Simulation summary

* B2 CoAl (Pm-3m): DFT (r2SCAN) net magnetization 0.00 μB per atom